Compound, Space group, System, Functional, Remark, Result
1.5% biaxially compressed SiO2/Si(001), -, Si atom (bonded to 1 H at 1.49 Å and 3 Si at 2.31 to 2.35 Å; 0.9 Å into the Si from the interface) in a stack, HSE06 ΔSCF, atoms' shifts narrowly missed their lab check; one small model of the interface; the frozen core made Si's shifts 12% too large in test molecules, Si 2p core-level shift with respect to the mean binding energy in the silicon interior 0.04 eV
SiO2 on 4H-SiC(11-20), -, Si atom (bonded to 3 O at 1.63 to 1.64 Å and 1 Si at 2.46 Å; 1.4 Å from the defect's centre; 3.8 Å into the amorphous SiO2 from the interface) at an O vacancy (charge 0; 4.0 Å into the amorphous SiO2 from the interface) in a stack, r2SCAN ΔSCF on HSE06 geometries, atoms' shifts narrowly missed their lab check; one small model of the interface; the frozen core made Si's shifts 12% too large in test molecules, XPS binding-energy shift of Si 2p from the same atom's defect-free value -0.65 eV
zincblende Si0.5Ge0.5, -, "S_Si, an ordered alloy, charge +2, atom: Si with 4 Ge at 2.39 to 2.42 Å, 4.0 Å from the defect", HSE06 ΔSCF on r2SCAN geometries, such values missed their lab check; one k-point can split like atoms by about 0.3 eV; the frozen core may make Si's shifts 10 to 20% too large, Si 2p core-level shift (CLS) referenced to the ideal bulk crystal 0.56 eV
β-Si3N4, P63/m, "C on N's site next to C on Si's site, charge -1, on the N site with 3 Si at 1.73 to 1.74 Å, atom: Si with 3 N at 1.73 to 1.75 Å and 1 C at 1.81 Å, 1.8 Å from the defect", r2SCAN ΔSCF, such values missed their lab check; the frozen core may make Si's shifts 10 to 20% too large, "Si 2p core-level shift (CLS) referenced to the ideal bulk crystal -1.07 eV; initial-state component of the silicon 2p XPS chemical shift, referenced to the defect-free host -0.94 eV; ΔE_B(Si 2p) due to final-state effects (vs. the pristine host) -0.13 eV"
4H-SiC, -, "Ru_i, 4H polytype, charge -2, atom: Si with 4 C at 1.87 to 2.00 Å and 1 Ru at 2.28 Å, 2.3 Å from the defect", PBEsol ΔSCF on r2SCAN geometries, such values missed their lab check; the frozen core may make Si's shifts 10 to 20% too large, Si 2p core-level shift relative to the same site in the perfect crystal -1.03 eV; Si 2p XPS chemical shift vs. the mean of all silicon sites in the defect-free crystal -1.01 eV
HfO2/SiO2/Si0.75Ge0.25(001) (channel strained to Si), -, Si atom (bonded to 1 O at 1.65 Å and 3 Si at 2.38 to 2.50 Å; 1.3 Å from the defect's centre; 0.4 Å into the Si0.75Ge0.25 from the Si0.75Ge0.25/SiO2 interface at the channel's upper face) at an O vacancy (charge 0; at the Si0.75Ge0.25/SiO2 interface at the channel's upper face) in a stack, PBEsol ΔSCF on HSE06 geometries, atoms' shifts narrowly missed their lab check; one small model of the interface; the alloy is an ordered stand-in; the frozen core made Si's shifts 12% too large in test molecules, "Si 2p core-level shift relative to the mean binding energy inside defect-free Si0.75Ge0.25 1.05 eV; initial-state component of the Si 2p binding-energy shift, referenced to the average peak position inside the pristine Si0.75Ge0.25 0.76 eV; final-state contribution to the Si 2p binding-energy shift relative to the mean line inside defect-free Si0.75Ge0.25 0.29 eV"
Si, -, "(S_Si–Au_Si) defect complex, charge -1, atom: Si with 3 Si at 2.32 to 2.34 Å and 1 Au at 2.34 Å, 2.3 Å from the defect", HSE06 ΔSCF on r2SCAN geometries, such values missed their lab check; one k-point can split like atoms by about 0.3 eV; the frozen core may make Si's shifts 10 to 20% too large, Si 2p core-level shift (CLS) referenced to the ideal bulk crystal -1.09 eV
Si3N4 on the polar faces of Al0.25Ga0.75N, -, Si atom (bonded to 3 N at 1.71 to 1.74 Å and 1 Si at 2.41 Å; 2.0 Å from the defect's centre; 0.7 Å into the amorphous Si3N4 from the interface at the N face (000-1) of Al0.25Ga0.75N) at an N vacancy (charge -1; 1.4 Å into the amorphous Si3N4 from the interface at the N face (000-1) of Al0.25Ga0.75N) in a stack, PBEsol ΔSCF on HSE06 geometries, atoms' shifts narrowly missed their lab check; one small model of the interface; the frozen core made Si's shifts 12% too large in test molecules, "ΔE_B(Si 2p) referenced to the average line position inside the a-Si3N4 layer without the defect -1.27 eV; Si 2p core-level shift in the initial-state approximation, relative to the average for atoms inside the amorphous Si3N4 in the absence of the defect -0.97 eV; Si 2p final-state shift, referenced to the mean peak position in the interior of the pristine amorphous Si3N4 -0.30 eV"
La-doped HfO2/SiO2/Si(001), -, Si atom (bonded to 4 O at 1.59 to 1.66 Å; 0.1 Å into the amorphous HfO2 from the SiO2/HfO2 interface nearest the channel's upper face) in a stack, PBEsol ΔSCF on HSE06 geometries, atoms' shifts narrowly missed their lab check; one small model of the interface; the frozen core made Si's shifts 12% too large in test molecules; includes this model's interface dipole, "Si 2p core-level shift with respect to the mean binding energy in the silicon interior 2.41 eV; Si 2p BE shift due to initial-state effects, relative to the average BE inside the Si 0.55 eV; final-state contribution to the Si 2p core-level shift relative to the mean line inside the silicon 1.86 eV"
GaN/Si3N4 heterostructure formed on the polar surfaces of GaN, -, Si atom (bonded to 4 N at 1.69 to 1.74 Å; 5.0 Å into the amorphous Si3N4 from the interface at the N face (000-1) of GaN) in a stack, PBEsol ΔSCF on HSE06 geometries, atoms' shifts narrowly missed their lab check; one small model of the interface; the frozen core made Si's shifts 12% too large in test molecules, "Si 2p CLS vs. mean BE inside a-Si3N4 -0.43 eV; Si 2p binding-energy shift in the initial-state approximation, referenced to the mean line inside the amorphous Si3N4 layer -0.52 eV; final-state part of the Si 2p CLS (vs. a-Si3N4 interior mean) 0.09 eV"
SiO2 on the (001) surface of Si0.75Ge0.25 constrained in plane to the silicon lattice, -, Si atom (bonded to 2 O at 1.63 to 1.83 Å and 2 Si at 2.36 to 2.37 Å; 2.4 Å from the defect's centre; 0.7 Å into the Si0.75Ge0.25 from the interface) at interstitial H (charge +1; 1.0 Å into the amorphous SiO2 from the interface) in a stack, HSE06 ΔSCF, atoms' shifts narrowly missed their lab check; one small model of the interface; the alloy is an ordered stand-in; the frozen core made Si's shifts 12% too large in test molecules, Si 2p core-level shift relative to the mean binding energy inside defect-free Si0.75Ge0.25 2.95 eV
amorphous HfO2 on amorphous SiO2, -, Si atom (bonded to 4 O at 1.62 to 1.63 Å; 5.2 Å into the amorphous SiO2 from the interface) in a stack, PBEsol ΔSCF on HSE06 geometries, atoms' shifts narrowly missed their lab check; one small model of the interface; the frozen core made Si's shifts 12% too large in test molecules, "Si 2p CLS vs. mean BE inside a-SiO2 0.17 eV; Si 2p binding-energy shift in the initial-state approximation, referenced to the mean line inside the amorphous SiO2 layer 0.19 eV; final-state part of the Si 2p CLS (vs. a-SiO2 interior mean) -0.02 eV"
sinoite (Si2N2O), -, "F_O, charge +1, atom: Si with 3 N at 1.68 to 1.69 Å and 1 F at 1.79 Å, 1.8 Å from the defect", r2SCAN ΔSCF, such values missed their lab check; the frozen core may make Si's shifts 10 to 20% too large, "Si 2p core-level shift (CLS) referenced to the ideal bulk crystal 1.47 eV; initial-state component of the silicon 2p XPS chemical shift, referenced to the defect-free host 1.52 eV; ΔE_B(Si 2p) due to final-state effects (vs. the pristine host) -0.05 eV"